compound & system & theory & remark & result \\
\hline
amorphous SiO2 with 4.1 OH per nm² & etch step (*O)3Si(OH) + HF(g) → (*O)3SiF + H2O(g) (HF replacing OH, with a neighbouring group of the surface as the proton's relay), at a site where one Si atom starts bonded to O at 1.60, O at 1.63, O at 1.64, O at 1.64 Å, 1.45 nm² cell & rev-vdW-DF2//r2SCAN+rVV10 & not checked against measurements; one patch of a glass that a learned potential made; one site of one small amorphous model; the surface is metastable, as it has a lower form & E_ads before reaction (negative = bound) -0.53 eV; ΔEr from isolated reactants to desorbed products -0.30 eV; reaction energy before product desorption, relative to the separated reactants -0.43 eV; ΔE_des of the gaseous product 0.12 eV \\
H-terminated Si(001)-2×1 (except at the reaction site) & reaction Si2Cl6(g) → Si2Cl5* + Cl* (dissociative adsorption) at the two atoms of one dimer (bare Si and bare Si), in-plane supercell area of 2.36 nm² & RPBE//r2SCAN+rVV10 & not checked against measurements & adsorption energy E_ads of the reactant (negative = exothermic) 0.51 eV; reaction energy ΔE (separated reactants → product) -1.37 eV \\